DFT results

Calculations on Cu3F12FeRb4 in Amm2 with PBE+U yield a largest spin moment on one atom of 4.410 μB.
Calculations on L10 FeNi (input structure: Cmmm, No. 65) with DFT-PBEsol yield a density of 8.829 g/cm³, a mean distance to the nearest neighbour of 2.473 Å, a lattice constant a of 2.473 Å, a lattice constant c of 3.523 Å and a shortest distance from Ni to another atom of 2.473 Å. Measurements on it find a = 2.533, c = 3.582 Å (tetrataenite, X-ray diffraction). Measurements on FeNi (tetrataenite, P4/mmm) find a density of 8.28 g/cm³.
With DFT (r2SCAN), we obtain for Nb3O8V in Cmmm (-1% axial strain in the [010] direction) (remark: not the ground state; doubtful: the result may have an error that comes from the set-up or the analysis) a largest spin moment on one atom of 1.753 μB.
Calculations on CuInO in Cmme with WC (remark: doubtful) yield a density of states within about 0.2 eV of the Fermi level of 0.104 states/eV per atom.
With DFT (LDA), we obtain for In3Ni2 in P-3m1 ((11-20)-plane biaxial strain: +1.5%) (remark: doubtful) an energy relative to the unstrained cell of 4.481 meV/atom.
Calculations on a 2D sheet of CoFeO4 (under an in-plane biaxial strain of +2%) with DFT (LDA) yield a work function of 7.5 eV.
With optB88-vdW, we obtain for TaWCrC in P-3m1 a theoretical band gap of 0.0 eV.
Calculations on Na3As in P63/mmc with GW (G₀W₀@PBE) yield a theoretical band gap of 0.7 eV.